First-principles data

formula	symmetry	case	functional	remark	ν$_{res}$ for phonon scattering [THz]
3C-SiC	F$\bar{4}$3m, #216	titanium incorporated on the silicon sublattice, neutral	HSE06 (partly with r2SCAN force constants) + T-matrix	not checked against measurements; from a small supercell, whose images affect the defect strongly	6.6
C	Fd-3m	interstitial B, neutral, 1 unpaired electron	HSE06 (partly with r2SCAN force constants) + T-matrix	not checked against measurements; leaves out scattering by the defect's spin or reorientation; from a small supercell, whose images affect the defect strongly	9.7